Computed values

* rutile SnO2(110) hydroxylated to 4.7 terminal OH and 4.7 bridging OH per nm², surface Sn atom (bonded to 6 O, and to Zn of the adsorbate; 2.1 Å below the adsorbate-free surface's top heavy atom) beside the adsorbed product of the step O-H* + O-ZnEt* → (O)2Zn* + C2H6 (earlier: ZnEt2 binds at O-H and loses Et as C2H6), surface coverage 0.78 nm⁻²: HSE06 ΔSCF on r2SCAN+rVV10 geometries (remark: its lab check passed, but had no case like this; the product may have lower forms) core-level Sn 3d5/2 binding-energy shift (relative to the substrate's own line) -0.17 eV